Calculated properties

formula; space group; system; theory; remark; result
α-quartz GeO2; P3121; Zn migration by the interstitial mechanism, path: the lowest for long-range travel along one line, charge +2; r²SCAN; "a rival form or path lies close; not checked against measurements"; "migration barrier at a hydrostatic volume change of -1.5% 0.183 eV; migration barrier at a hydrostatic volume change of +1.5% 0.193 eV; migration barrier at -2% biaxial strain in the (001) plane 0.194 eV; migration barrier at +2% biaxial strain in the (001) plane 0.177 eV; migration barrier at -1% strain under uniaxial stress along [100] in the most favourable orientation 0.168 eV; migration barrier at +1% strain under uniaxial stress along [100] in the most favourable orientation 0.185 eV"
Al(C2H5)F2/RuAl(110) with mixed Al/Ru termination; -; -; detailed balance with unit sticking on RPBE//rev-vdW-DF2; the same calculation in rev-vdW-DF2 missed its lab check on binding energies; "log10 of the desorption rate constant in s⁻¹ (200 °C) 11.5; log10 of the desorption rate constant in s⁻¹ (300 °C) 12.7; log10 of the desorption rate constant in s⁻¹ (400 °C) 13.5"
bare Ir(111); -; "C atom (bonded to 2 H, N and C; C-N 1.47 Å, C-C 1.52 Å; one of 3 alike) of intact adsorbed Zr(NEtMe)4, coverage 0.63 per nm²"; RPBE ΔSCF on r2SCAN+rVV10 geometries; its lab check passed, but had no case like this; core-level C 1s binding energy (from the Fermi level, calibrated to one measured line) 284.66 eV
gaseous Cr(OH); -; name: hydroxochromium; G0W0@ωB97X-D3(BJ)//ωB97X-D3(BJ); not checked against measurements; "binding energy of occupied level 7 (counted from the highest, with levels of like energy grouped) 15.0 eV; binding energy of occupied level 8 (counted from the highest, with levels of like energy grouped) 28.8 eV"
Cu(111) (clean surface); -; "surface Cu atom (bonded to 9 Cu, and to C of the adsorbate; 0.2 Å above the adsorbate-free surface's top heavy atom) beside the adsorbed product of the step Cu(acac)2 → Cu(acac)* + acac*, adsorbed at a surface density of 1.14 × 10¹⁴ per cm²"; r2SCAN ΔSCF on r2SCAN+rVV10 geometries; "its lab check passed, but had no case like this; the product may have lower forms"; "core-level Cu 2p3/2 binding energy (from the Fermi level, calibrated to one measured line) 932.60 eV; core-level Cu 2p3/2 binding-energy shift (relative to the substrate's own line) -0.20 eV; initial-state part of the Cu 2p3/2 shift (relative to the substrate's own line) -0.23 eV; final-state (screening) part of the Cu 2p3/2 shift (relative to the substrate's own line) 0.03 eV"
low-cristobalite SiO2(101) (single-silanol coverage: 4.9 nm⁻²); -; band of the O-H stretch of hydrogen-bonded OH bonded to Si (one mode per cell) at the reacting site after the step O-HfCl3* + H2S → O-HfCl2(SH)* + HCl (earlier: HfCl4 binds at O-H and loses Cl as HCl), 1.6 nm² surface cell; r2SCAN+rVV10; "such values missed their lab check in r2SCAN+rVV10; the product may have lower forms; rough for a hydrogen-bonded group"; anharmonic wavenumber (Morse estimate) 3138 cm-1
perovskite BaTiO3 with 1 Ca for Ba and 1 Zr for Ti in 8 formula units; -; one quasi-random cell, stress-free, space group R3m, pseudocubic axes a ≤ b ≤ c; DFT-LDA; the same calculation in PBEsol on the r2SCAN+rVV10 structure missed its lab check; "optical permittivity along a 5.86; optical permittivity along b 5.86; optical permittivity along c 5.86"
W(110) (clean surface); -; "surface W atom (bonded to 10 W, and to Cl of the adsorbate; level with the adsorbate-free surface's top heavy atom; one of 3 alike) beside the adsorbed product of the step AlCl3 → AlCl2* + Cl*, adsorbed at a surface density of 0.88 × 10¹⁴ per cm²"; r2SCAN+rVV10; the product may have lower forms; "shortest bond length W-W 2.68 Å; longest bond length W-W 3.20 Å; bond length W-Cl (to the adsorbate) 2.57 Å"
tetragonal MoSi2; I4/mmm; iron diffusion via vacancies, Mo-site species + V_Mo pair, chemical-potential range cut off by elemental precipitation or spontaneous vacancies, stability against other compounds not imposed; PBEsol on r2SCAN geometries; "the same calculation in r2SCAN missed its lab check; may not be converged with the cell's size; an upper bound; diffusion in real samples may be far faster"; "activation energy of diffusion with equilibrium vacancies (Mo-rich) 9.83 eV; activation energy of diffusion with equilibrium vacancies (Si-rich) 8.03 eV"
amorphous Al2O3 surface with OH at an areal density of 7.2 nm⁻²; -; "C atom (bonded to 3 H and C; one of 6 alike) of intact adsorbed Mo(NtBu)2(NMe2)2, adsorbed at a surface density of 0.45 × 10¹⁴ per cm²"; r2SCAN ΔSCF on r2SCAN+rVV10 geometries; "not checked against measurements; one small patch, and a learned potential made the glass; the surface is metastable, as it has a lower form; at best metastable, as a reacted form is lower; a bond of the surface opens"; "core-level C 1s binding-energy shift (relative to C bonded to 3 H and C in gaseous Mo(NtBu)2(NMe2)2) 0.34 eV; initial-state part of the C 1s shift (relative to C bonded to 3 H and C in gaseous Mo(NtBu)2(NMe2)2) 0.85 eV; final-state (screening) part of the C 1s shift (relative to C bonded to 3 H and C in gaseous Mo(NtBu)2(NMe2)2) -0.51 eV"
clean h-La2O3(0001) surface; -; "Cl atom (bonded to 2 La of the surface; accepting an H bond from O) of reacted HCl (split into Cl (on La) and H (on O)), adsorbed at a surface density of 0.83 × 10¹⁴ per cm²"; r2SCAN+rVV10; other products may be lower; "shortest bond length Cl-La (to the surface) 2.99 Å; longest bond length Cl-La (to the surface) 3.03 Å; hydrogen-bond length from H to its acceptor (accepted from O) 2.43 Å; height above the adsorbate-free surface's top heavy atom 1.7 Å"
amorphous InGaZnO4 surface with OH at an areal density of 6.9 nm⁻²; -; "C atom (bonded to H and 2 C; C-C 1.38 to 1.45 Å) of intact adsorbed Pt(MeCp)Me3, adsorbed at a surface density of 0.86 × 10¹⁴ per cm²"; PBEsol ΔSCF on r2SCAN+rVV10 geometries; "not checked against measurements; one small patch, and a learned potential made the glass; the surface is metastable, as it has a lower form; partly dissociated, with a bond stretched by over 18%; a bond of the surface opens"; core-level C 1s binding-energy shift (relative to C bonded to H, 2 C and Pt in gaseous Pt(MeCp)Me3, 1.43, 1.43 and 2.33 Å from its heavy neighbours) -1.40 eV
In-Ga-Zn oxide (amorphous, 3:2:1 metal atomic ratio); -; 12 Zn atoms, no defects, quench #3; r2SCAN with semicore states; "such values missed their lab check; a learned potential made the glass"; "mean size of the quadrupole coupling C_Q of ⁶⁷Zn (over all) 22.1 MHz; mean size of the quadrupole coupling C_Q of ⁶⁷Zn (over the 9 bonded to 4 O) 24.8 MHz; mean size of the quadrupole coupling C_Q of ⁶⁷Zn (over the 3 bonded to 5 O) 14.1 MHz"
a-In-Ga-O (cation ratio In:Ga = 1:1); -; hydroxyl's O at interstitial H (charge +1); r2SCAN with half a core hole; "such values missed their lab check; a learned potential made the glass; some sites include a lasting rearrangement of the glass"; "centroid of the O K-edge absorption (over 528 to 548 eV, with 1 eV broadening, calibrated to ZnO's measured peak, mean over the 5 sites where it's bonded to 2 In) 539.89 eV; centroid of the O K-edge absorption (over 528 to 548 eV, with 1 eV broadening, calibrated to ZnO's measured peak, mean over the 9 sites where it's bonded to 2 In and 1 Ga) 540.30 eV; centroid of the O K-edge absorption (over 528 to 548 eV, with 1 eV broadening, calibrated to ZnO's measured peak, mean over the 5 sites where it's bonded to 3 In) 539.81 eV; centroid of the O K-edge absorption (over 528 to 548 eV, with 1 eV broadening, calibrated to ZnO's measured peak, mean over the 9 sites where it's bonded to 1 In and 1 Ga) 540.38 eV; shift of the onset of the O K-edge absorption (relative to the same atom without the defect, mean over 32 sites) 1.95 eV; shift of the onset of the O K-edge absorption (relative to the same atom without the defect, lowest of 32 sites) 0.74 eV"
aqueous cleavage of the B-O bond of B(OH)2-OPO(OH)2 (a cluster model of borophosphosilicate glass) by water (helped by H3PO4); -; plus 3 explicit H2O, etchant conc. 1 M, proceeding associatively; ωB97M-V/C-PCM//B3LYP-D4; this method missed its lab check; Gibbs energy of the reactant complex relative to the separated reactants (25 °C) -14.0 kJ/mol
4H-SiC with SiO2 films on its polar faces (model 3); -; "C atom (bonded to 4 Si at 1.87 to 1.89 Å; 4.9 Å from the defect's centre; 3.9 Å into the 4H-SiC from the interface at the Si face (0001) of 4H-SiC) at interstitial H (charge -1; 7.0 Å into the 4H-SiC from the interface at the C face (000-1) of 4H-SiC) in a stack"; r2SCAN ΔSCF on HSE06 geometries; "atoms' shifts narrowly missed their lab check; one small model of the interface"; core-level C 1s binding-energy shift (relative to the same atom without the defect) -0.32 eV
extra Ni atom in ordinary-density amorphous SiO2 built by bond switching; -; E_F = (E_VBM + E_CBM)/2; PBEsol on r2SCAN geometries; "not checked against measurements; the glass is a bond-switching model"; most stable charge state 0.00 e
Ge(110) surface with each topmost Ge atom bonded to one H atom; -; etch step (*Ge)(*GeH)2GeH + NH3(g) → (*GeH)2GeH(NH2) + *GeH (NH3 breaking the Ge-Ge back bond), cell area 1.36 nm²; transition-state theory on rev-vdW-DF2//r2SCAN+rVV10; r2SCAN+rVV10 missed its lab check on barriers; "log10 of the rate of crossing the barrier in s⁻¹ (from the gas at 1 Torr, per free site, 25 °C) -14.6; log10 of the rate of crossing the barrier in s⁻¹ (from the gas at 1 Torr, per free site, 250 °C) -7.3; log10 of the rate of crossing the barrier in s⁻¹ (from the gas at 1 Torr, per free site, 600 °C) -3.2; log10 of the rate constant of crossing the barrier in s⁻¹ (from the adsorbed state, 25 °C) -8.4; log10 of the rate constant of crossing the barrier in s⁻¹ (from the adsorbed state, 250 °C) -0.4"
LaAlO3 (amorphous); -; reaction La-O + HBr → La-Br + H-O of one molecule with one La-O bond, for one 2.45 Å bond chosen for a low-energy transition state, attacked La bonded to 7 O, leaving O bonded to 1 Al and 2 La at 96° and 122° to that bond; r2SCAN+rVV10; "this method missed its lab check on reaction energies; a learned potential made the glass; other bonds change too; the search is unsure in glasses with a metal; the molecule falls apart with no barrier; the attacked bond doesn't fully break; includes a lasting rearrangement of the glass"; "free energy of reaction (each gas at 1 bar, 25 °C) -0.38 eV; free energy of reaction (each gas at 1 bar, 400 °C) 0.22 eV; free energy of reaction (each gas at 1 bar, 900 °C) 0.99 eV"
the reaction NiCp2* → Ni(Cp)* + (Cp)* on Ni/Si-terminated NiSi(010) (axes b < a < c); -; -; rev-vdW-DF2; "this method missed its lab check; the path may rise further; only an estimate, as no saddle converged"; "activation barrier from the adsorbed reactant 0.98 eV; energy of the transition state relative to the gas-phase reactant -1.13 eV"
atomic Si adsorbed on Ru/Si-terminated CsCl-type RuSi(110) precovered with 6.2 C per nm²; -; 0.97 nm² cell; r2SCAN+rVV10//rev-vdW-DF2; "the same calculation in rev-vdW-DF2 missed its lab check on clean surfaces; the surface itself rearranges; may include a further rebuilding of the surface"; "formation energy (against SiH4(g) and H2(g)) 0.42 eV; change in adsorption energy from the clean surface (positive if weaker) 0.34 eV"
In-Ga-Zn oxide (amorphous, 1:4:1 metal atomic ratio); -; O atom (bonded to 1 In and 2 Ga at 1.85 to 2.11 Å) (the higher in coupling of 2 such), no defects, quench #7; LAK on r2SCAN geometries; "such values missed their lab check; a learned potential made the glass"; quadrupole coupling C_Q of ¹⁷O 5.18 MHz
[Co(C10H8N2)(H2O)4]2+ in water; -; "octahedral, quartet, ligand bound by 2 ring N; ligand, in any protonation state: 2,2′-bipyridine"; ωB97M-V/SMD//B3LYP-D4 with no outer waters; -; "HOMO energy -9.276 eV; LUMO energy (may be a diffuse state) -0.304 eV; continuum solvation energy -758.8 kJ/mol; dipole moment (about the center of mass) 9.07 D"
Si-C bond breaking by aqueous F⁻/NH4⁺ etchant in the Si(OH)2F-CH3 cluster model of low-k carbon-doped oxide; -; 3 additional explicit water molecules, 1 M preassociated etchant, associative pathway; DLPNO-CCSD(T)/CBS//B3LYP-D4 plus ωB97M-V/SMD solvation; this method missed its lab check; "Gibbs energy barrier at 25 °C (largest rise from the reactants or any minimum reached first) 173.2 kJ/mol; log10 of the Eyring rate per bond in s⁻¹ (25 °C, 1 mol/L of preassociated etchant) -17.5"